Task: estimate the HSE06 on r2SCAN geometries result for Se on Si's site at the coherent twin boundary on (111) in SiC in F-43m (a rotation twin, charge 0) (remark: not checked against measurements; a lower structure may be missing).
Answer: segregation energy (on the site nearest the fault plane, negative if bound) 0.173 eV and segregation energy (on the lowest site near the fault, negative if bound) -0.124 eV

Q: What does PBEsol on r2SCAN geometries give for Sb on Ru's site at the coherent twin boundary on (10-12) in Ru in P63/mmc (remark: not checked against measurements; the reference site may not be converged)?
A: The segregation energy (on the tighter site in the fault plane, negative if bound) is -0.280 eV and the segregation energy (on the lowest site near the fault, negative if bound) is -0.434 eV.